Simulation summary

With revTPSS, we obtain for Ti3WCN2 (space group #44) a D(E) averaged from about 0.2 eV below to about 0.2 eV above EF of 0.429 states/eV per atom.
With DFT-r2SCAN, we obtain for Zr3Ti3Ga2 (space group P-6m2) (on the lattice of Zr3Ti3Sn2) (remark: doubtful: the average over energy may be far from the value at the Fermi level itself, and can even change the other way) a D(E) averaged from about 0.2 eV below to about 0.2 eV above EF of 0.806 states/eV per atom.
With DFT-r2SCAN, we obtain for AgCu4NiIn2 (space group #6) a D(E) averaged from about 0.2 eV below to about 0.2 eV above EF of 0.367 states/eV per atom.
Calculations on ZrWGe2Si2 (space group #12) (at 2.5 GPa) with DFT-r2SCAN yield a D(E) averaged from about 0.2 eV below to about 0.2 eV above EF of 0.292 states/eV per atom.
With WC, we obtain for LaPtBiO (space group #129) a D(E) averaged from about 0.2 eV below to about 0.2 eV above EF of 0.481 states/eV per atom.
Calculations on Ga4NAs3 (space group #156) with DFT-PBEsol yield a D(E) averaged from about 0.2 eV below to about 0.2 eV above EF of 0.084 states/eV per atom.
Calculations on IrGeTe4 (space group #10) with DFT (LDA) yield a D(E) averaged from about 0.2 eV below to about 0.2 eV above EF of 0.401 states/eV per atom.
Calculations on LaNiO3 (space group #74) (-1.5% biaxial strain in the (001) plane) with SOGGA yield a D(E) averaged from about 0.2 eV below to about 0.2 eV above EF of 0.336 states/eV per atom, an E(ε) − E(0) of 4.573 meV/atom and an average in-plane normal stress (+ tensile, − compressive) of -4.519 GPa.
With WC, we obtain for YTi2Al4 (space group #139) a D(E) averaged from about 0.2 eV below to about 0.2 eV above EF of 1.023 states/eV per atom.
With r2SCAN-L, we obtain for RhPdAs (space group #189) (+2% uniaxial strain along [0001]) a D(E) averaged from about 0.2 eV below to about 0.2 eV above EF of 0.286 states/eV per atom.
Calculations on SrPtGa2Pb (space group #107) (at 10 GPa) with DFT-PBEsol yield a D(E) averaged from about 0.2 eV below to about 0.2 eV above EF of 0.347 states/eV per atom.
With DFT-r2SCAN, we obtain for Ag4Ru5 (space group #139) a D(E) averaged from about 0.2 eV below to about 0.2 eV above EF of 0.861 states/eV per atom.
Calculations on Pt7Pd (space group #225) (+1.5% biaxial strain in the (001) plane) with TM yield a D(E) averaged from about 0.2 eV below to about 0.2 eV above EF of 1.855 states/eV per atom, an E(ε) − E(0) of 4.738 meV/atom and an average in-plane normal stress (+ tensile, − compressive) of 3.143 GPa.
Calculations on Fe3CoSi4 (space group #146) with DFT (LDA) yield a D(E) averaged from about 0.2 eV below to about 0.2 eV above EF of 0.866 states/eV per atom, a near-EF spin polarization of 13.32 % and a largest single-site spin moment (m_max) of 0.371 μ_B.
Calculations on Mg6Ag2Ga (space group P-3m1) with SOGGA yield a D(E) averaged from about 0.2 eV below to about 0.2 eV above EF of 0.292 states/eV per atom.
With DFT-r2SCAN, we obtain for Zr8Ni (space group #139) a D(E) averaged from about 0.2 eV below to about 0.2 eV above EF of 1.371 states/eV per atom.
With HSEsol, we obtain for Mn5Fe (space group #8) a D(E) averaged from about 0.2 eV below to about 0.2 eV above EF of 0.812 states/eV per atom.
With DFT-PBEsol, we obtain for TiNbSn2As2 (space group #99) (+1.5% biaxial strain in the (001) plane) a D(E) averaged from about 0.2 eV below to about 0.2 eV above EF of 0.371 states/eV per atom, an E(ε) − E(0) of 6.957 meV/atom and an average in-plane normal stress (+ tensile, − compressive) of 3.666 GPa.
Calculations on Mo2Al3 (space group I4/mmm) (+2.4% biaxial strain in the (001) plane) with HISS yield a D(E) averaged from about 0.2 eV below to about 0.2 eV above EF of 0.267 states/eV per atom, an E(ε) − E(0) of 17.72 meV/atom and an average in-plane normal stress (+ tensile, − compressive) of 7.493 GPa.
Calculations on Ti3Al7 (space group #12) with OFR2 yield a D(E) averaged from about 0.2 eV below to about 0.2 eV above EF of 0.466 states/eV per atom.
With rev-vdW-DF2, we obtain for ordered Ga2S0.5Se1.5Te (space group #160) a D(E) averaged from about 0.2 eV below to about 0.2 eV above EF of 0.295 states/eV per atom.
With DFT-HSE06, we obtain for TiCo2NiSi5 (space group #156) a D(E) averaged from about 0.2 eV below to about 0.2 eV above EF of 0.265 states/eV per atom.
With r2SCAN+SOC, we obtain for Sr2TiMoO6 (space group #225) a D(E) averaged from about 0.2 eV below to about 0.2 eV above EF of 0.333 states/eV per atom.
Calculations on SrNi2Ga5 (space group #71) with HSE12s yield a D(E) averaged from about 0.2 eV below to about 0.2 eV above EF of 0.243 states/eV per atom.
With LAK, we obtain for MgSc2N (space group #194) (+3% biaxial strain in the (0001) plane) a D(E) averaged from about 0.2 eV below to about 0.2 eV above EF of 0.893 states/eV per atom.
With DFT-r2SCAN, we obtain for dinickel germanide (Ni2Ge) (space group #194) (+0.8% uniaxial strain along [11-20]) a D(E) averaged from about 0.2 eV below to about 0.2 eV above EF of 0.584 states/eV per atom, an E(ε) − E(0) of 0.328 meV/atom and an applied uniaxial stress (σ > 0 for tension) of 1.206 GPa.
With TASK, we obtain for Mn3FeB3C (space group #6) a D(E) averaged from about 0.2 eV below to about 0.2 eV above EF of 0.341 states/eV per atom, a near-EF spin polarization of 13.48 % and a largest single-site spin moment (m_max) of 2.773 μ_B.
With DFT (LDA), we obtain for ZnAuSb (space group #186) a D(E) averaged from about 0.2 eV below to about 0.2 eV above EF of 0.385 states/eV per atom.
Calculations on NbIr2 (space group C2/m) (on the lattice of CrIr2) with DFT (LDA) yield a D(E) averaged from about 0.2 eV below to about 0.2 eV above EF of 0.813 states/eV per atom.
Calculations on Cd6Au (space group #148) with DFT-PBEsol yield a D(E) averaged from about 0.2 eV below to about 0.2 eV above EF of 0.297 states/eV per atom.
Calculations on RuAl5 (space group P4/mmm) with DFT-r2SCAN (remark: doubtful) yield a D(E) averaged from about 0.2 eV below to about 0.2 eV above EF of 0.276 states/eV per atom.
Calculations on ScRuZn5 (space group #123) (-2.4% biaxial strain in the (001) plane) with MS-PBEl yield a D(E) averaged from about 0.2 eV below to about 0.2 eV above EF of 0.555 states/eV per atom.